DFT results

L12 MnPt3 [Pm-3m], neutral Pt vacancy, Pt-rich by DFT (r2SCAN) => unrelaxed formation energy 2.01 eV, change of net moment -0.8 μB
Ba4PtTi2O10 [Cmce], La on Ba's site, site 8f at 0 0.03 0.36 by r2SCAN with HSE06 band edges (remark: further charges may be stable) => transition level above valence band (+1/-1) 2.65 eV, transition level below conduction band (+1/-1) 1.05 eV
CrCoRh6 [P4/mmm], neutral V_Rh defect, 2f site (0, 0.5, 0), under Rh-rich conditions by DFT (r2SCAN) => change of net moment 0.1 μB
monoclinic ZrO2 [P21/c], V_O defect by DFT (r2SCAN) => transition level above valence band (+2/+1) 2.86 eV, transition level above valence band (+1/0) 3.33 eV, transition level above valence band (0/-1) 4.14 eV
Y2Pd2In [P4/mbm], neutral V_Pd defect, Pd-rich growth conditions by DFT (r2SCAN) => formation energy 1.63 eV
MnSc2S4 [Fd-3m], (111) facet, outermost layer a half-occupied layer of Sc, subsurface Mn and 3 S, from the bulk band edges by hybrid DFT (HSE06) => electron affinity 3.30 eV
HP2-SiS2, B_Si defect, Wyckoff 4e, x = 0.06, y = 0.14, z = 0.34 by r2SCAN with HSE06 band edges (remark: further charges may be stable) => emission width at 300 K (electron capture at charge 0) 0.43 eV
chondrodite Mg5Si2O8F2, (100) facet, outermost layer Mg, subsurface F by DFT (r2SCAN) => empty surface states below conduction bottom 0.74 eV, tensile surface stress averaged over directions 0.1 N/m
Zr3Ta2C5 [R-3m] by DFT (r2SCAN) => nearest neighbours (Ta–C) 2.25 Å, nearest neighbours (Zr–C) 2.32 Å
Rh2MnGa [Fm-3m], (110) facet, outermost layer Rh2MnGa, subsurface Rh2MnGa by DFT (r2SCAN) => outer atoms move out from slab middle (Rh) -0.11 Å, outer atoms move out from slab middle (Ga) 0.02 Å, outer atoms move out from slab middle (Mn) 0.10 Å
LaMgPt [P-62m], (10-10) facet, outermost layer La, subsurface Pt by DFT (r2SCAN) => tensile surface stress averaged over directions 0.5 N/m
V3As2 [P4/m], (110) facet, outermost layer 2 As, subsurface 2 V and, on the other side, outermost layer 2 V, subsurface 2 As by DFT (r2SCAN) => mean surface energy 1.41 J/m², mean tensile surface stress averaged over directions -0.6 N/m
Ti3Si [P42/n], (001) facet, outermost layer Ti (out of TiSi), subsurface Si (out of TiSi) and Ti by DFT (r2SCAN) => moment within spheres of topmost atoms (Ti) 0.81 μB
HfO2 [Pca21], Si_Hf-Sr_Hf complex by DFT (r2SCAN) (remark: some electrons of Si_Hf–Sr_Hf(-4) may be the host's own) => transition level above valence band (-2/-4) 4.73 eV
RbOs2O6 [Fd-3m], (111) facet, outermost layer 3 O, subsurface Rb and, on the other side, outermost layer 3 O, subsurface 3 Os by DFT (r2SCAN) => mean surface energy 0.90 J/m², mean tensile surface stress averaged over directions -0.4 N/m
SrNb2O4 [Pbcm], N_O defect, site 8e, (x, y, z) = (0.01, 0.14, 0.5), μ limit with the lowest defect E_form by r2SCAN with HSE06 band edges => formation energy with Fermi level at valence band top (charge 0) 1.29 eV, formation energy with Fermi level at valence band top (charge -1) 1.35 eV
Hf2MoO6 [P-1], (010) facet, outermost layer Hf, subsurface O by r2SCAN+U => outer atoms move out from slab middle (Hf) -0.56 Å
anatase TiO2 [I41/amd], diffusion of the W_Ti-V_Ti complex, charge state -2 by hybrid DFT (HSE06) => migration barrier (along [1 0 0]) 2.90 eV, top of the highest hop in which the guest moves 2.40 eV
MgZn3S4 [Pm], (010) surface, ending in MgZnS2 over Zn2S2, from the bulk band edges by DFT (r2SCAN) => electron affinity 3.20 eV
ZnAlAsSe [R3m], (11-20) surface, ending in ZnAlAsSe over ZnAlAsSe, from the bulk band edges by DFT (r2SCAN) => ionization energy 5.71 eV
CuGa2AsTe2 [I-4m2], V_Ga defect, under the most favorable growth conditions for the defect by r2SCAN+rVV10 with HSE06 band edges (remark: further charges may be stable) => formation energy with Fermi level in mid gap 1.32 eV
Bi(HSeO3)(SeO3) [Cmc21] by hybrid DFT (HSE06) => computed layer band gap 5.18 eV
CaScS2F [P4/nmm], (001) facet, outermost layer S, subsurface Sc, from the bulk band edges by DFT (r2SCAN) => electron affinity 5.05 eV
W3O7(PO4) [P212121], (001) facet, outermost layer O, subsurface P, O, O, O, W, O, O, WO, O, O, O, W, O, O, W, O, O, O, WO, O, O, W, O, O, O, P, O, O, P, O, O, O, W, O, O, WO, O, O and WO by DFT (r2SCAN) => outer atoms move out from slab middle (O) 0.04 Å